Calculated properties

- CrTi6Sb2 [#38], +2% uniaxial strain along [001]: MACE-MPA-0 (machine-learned potential) (remark: doubtful: it relaxed to a cell whose proportions differ from the given one's by over 8%) strain energy 2.032 meV per atom, uniaxial stress σ (positive in tension) 1.857 GPa
- B5PAs3Sb [R3m], +3% biaxial strain in the (10-10) plane, other dimensions held: DFT (PBEsol) strain energy 26.23 meV per atom, average in-plane stress (tensile positive) 9.387 GPa
- C10H6Se2 [#2], +2% biaxial strain in the (001) plane, other dimensions held: r2SCAN+D3(BJ) strain energy 0.704 meV per atom, average in-plane stress (tensile positive) 0.442 GPa
- CuIr2Zr3 [#65], -4.5% uniaxial strain along [001]: PET-OMAD-S (machine-learned potential) strain energy 4.397 meV per atom, uniaxial stress σ (positive in tension) -0.983 GPa
- In3AgAu3Sb2 [#119], -3% biaxial strain in the (110) plane: PET-OMAD-S (machine-learned potential) strain energy 7.462 meV per atom, average in-plane stress (tensile positive) -1.775 GPa
- Sc5SiSeS3 [Cm], -2.4% biaxial strain in the (010) plane: PET-OMat-S (machine-learned potential) strain energy 16.53 meV per atom, average in-plane stress (tensile positive) -6.229 GPa
- stannite Cu2HgSnSe4 [I-42m], -2% biaxial strain in the (001) plane: PET-OMat-S (machine-learned potential) strain energy 3.389 meV per atom, average in-plane stress (tensile positive) -1.143 GPa
- Co3CrS4 [#215], -1% biaxial strain in the (001) plane: optB88-vdW strain energy 1.552 meV per atom, average in-plane stress (tensile positive) -1.425 GPa